DFT results

Calculations on the (114) surface of FePd7 [I4/mmm] with RPBE yield an adsorption energy of C by RPBE of 2.60 eV.
Calculations on HgGa4Sb4Te [Cm] with r2SCAN+rVV10 yield a computed band gap of 0.3 eV.
Calculations on half-Heusler IrZrSb with r2SCAN meta-GGA yield a volume of 21 Å³/atom.
With r2SCAN, quasi-harmonic to first order, we obtain for Bi<sub>2</sub>SrO<sub>6</sub> [P-31m] a mean linear thermal expansion at 300 K by r2SCAN of 6.7 10⁻⁶/K, a mean linear thermal expansion from 300 to 1000 K by r2SCAN of 7.9 10⁻⁶/K, a mean Grüneisen parameter at 300 K by r2SCAN of 0.70 and a thermal pressure coefficient at 300 K by r2SCAN of 1.44 MPa/K.
Calculations on full-Heusler Ni2HfSn [Fm-3m] with r2SCAN meta-GGA yield a shear modulus of 57 GPa and a Young's modulus of 153 GPa.
Calculations on CoMg<sub>8</sub>Cu<sub>15</sub>O<sub>32</sub> [C2/m] with r2SCAN+U yield a density of 4.59 g/cm³ and an energy above competing phases of 109 meV/atom.
Calculations on Pb<sub>6</sub>O<sub>10</sub>B<sub>3</sub>Br [Pbcm] with HSE06 hybrid DFT yield a computed least direct gap of 3.89 eV.
With r2SCAN+rVV10, we obtain for Sc<sub>2</sub>SeS<sub>2</sub> [Immm] a shear modulus of 39 GPa and a Young's modulus of 97 GPa.
Calculations on the (10-1) Sn<sub>7</sub>CrO<sub>16</sub> surface [Immm] with r2SCAN meta-GGA yield an ionization energy of 6.3 eV.
Calculations on Li2CdSnTe4 [I-4] with r2SCAN+rVV10 yield a shear modulus of 11 GPa and a Young's modulus of 28 GPa.
Calculations on indium tantalate (InTaO<sub>4</sub>) [Cmmm] with HSE06 hybrid DFT yield a computed band gap of 4.1 eV.
Calculations on HfCrGe2 [Pbam] with r2SCAN meta-GGA yield a net moment of 0.0 μB/atom.
Calculations on Cd2Ru3O8 [C2/m] with r2SCAN meta-GGA yield a net moment of 0.0 μB/atom.
With r2SCAN meta-GGA, we obtain for the (001) Al<sub>12</sub>Ac surface [I4/mmm] a surface energy of 0.9 J/m2.
With r2SCAN meta-GGA, we obtain for natisite-type TiNa<sub>2</sub>GeO<sub>5</sub> a bulk modulus of 94 GPa.
Calculations on Ag3AsS4 [Pmn21] with r2SCAN+rVV10 yield a net moment of 0.0 μB/atom.
With r2SCAN+rVV10, we obtain for Zr<sub>4</sub>HfO [C2/c] an elongation of the equilibrium shape of 1.03, a flatness of the equilibrium shape of 1, a share of the equilibrium shape on its main form of face of 19 %, a mean surface energy of the equilibrium shape of 2.08 J/m², a formation energy of a 5 nm particle of -0.702 eV per atom and a sphericity of the equilibrium shape of 0.96.
With r2SCAN+rVV10, we obtain for the (2-1-16) Sn<sub>6</sub>GaTe<sub>8</sub> surface [R-3] a surface energy of 0.3 J/m2.
Calculations on OsIn<sub>20</sub>Bi<sub>11</sub>Se<sub>48</sub> [P1] with r2SCAN+rVV10 yield a volume of 28 Å³/atom.
With r2SCAN meta-GGA, we obtain for Rh<sub>3</sub>Mg [Imm2] a density of 9.79 g/cm³, an energy above competing phases of -11 meV/atom, a cohesive energy of 4.76 eV/atom and a states at Fermi level of 0.59 per eV per atom.
With r2SCAN meta-GGA, we obtain for W<sub>31</sub>Rb [Fm-3m] (no spin) an energy of formation of 0.3 eV/atom.
Calculations on ZrGe2 [Cmcm] with r2SCAN+rVV10 yield a net moment of 0.0 μB/atom.
With r2SCAN meta-GGA, we obtain for the (111) HgAgF<sub>4</sub> surface [I4/mcm] a surface energy of 0.5 J/m2.
With r2SCAN meta-GGA, we obtain for GaMnRbF<sub>6</sub> [Pnma] a largest atomic moment of 4.13 μB, a magnetisation of 0.00 T and a lead of parallel spins over the best other order of -15 meV per magnetic atom.
With RPBE, we obtain for the (310) Al<sub>2</sub>Zr<sub>3</sub> surface [P4<sub>2</sub>/mnm] an adsorption energy of H by RPBE of -1.04 eV, an adsorption energy of OH by RPBE of -2.42 eV and an adsorption energy of H less that of OH by RPBE of 1.38 eV.
With a search for surface states (r2SCAN), we obtain for AcAlO3 [Pm-3m] (face: (1 1 0)) a computed part of the gap that surface states fill of 0.79 eV, a computed reach of filled surface states into the gap of 0.44 eV and a computed reach of empty surface states into the gap of 0.35 eV.
Calculations on Cd<sub>4</sub>MgS<sub>5</sub> [I-4] with HSE06 hybrid DFT yield a computed least direct gap of 2.59 eV.
With r2SCAN meta-GGA, we obtain for interstitial He in Ni7Pt3 [Pmm2] a binding energy of one added He atom of -4.09 eV, a volume that one added He atom takes up of 8.4 Å³ and a change of the cell's net moment with one He atom added of -0.13 μB.
Calculations on TaCu<sub>2</sub>RbSe<sub>4</sub> [Ama2] with DD-r2SCANH with spin-orbit coupling yield a computed band gap of 3.1 eV.
With r2SCAN+U, we obtain for SnNiLi<sub>2</sub>O<sub>4</sub> [P2/m] a largest atomic moment of 1.69 μB, a magnetisation of 0.00 T and a lead of parallel spins over the best other order of -3 meV per magnetic atom.
Calculations on the (112) Ga<sub>7</sub>Sr<sub>2</sub>Li surface [P-4m2] with RPBE (remark: relaxed again to a volume 8% larger than its try's) yield an adsorption energy of H by RPBE of -0.32 eV.
Calculations on CaHI [P4/nmm] with HSE06 hybrid DFT yield a computed band gap of 4.1 eV.